Formula  Case  Theory  Minimum bond distance r_min(C–C) [angstrom]  Longest C-C bond distance [angstrom]  Height above the topmost non-hydrogen atom of the adsorbate-free surface [angstrom]
OH-terminated α-cristobalite SiO2(101) bearing 4.9 single Si–OH groups per square nanometer  C atom (in a molecule with no bond to the surface; bonded to 4 C; one of 2 alike) of intact adsorbed 2,2,6,6-tetramethyl-3,5-heptanedione (enol), coverage 0.61 × 10¹⁴ cm⁻²  r2SCAN+rVV10  1.52  1.54  2.3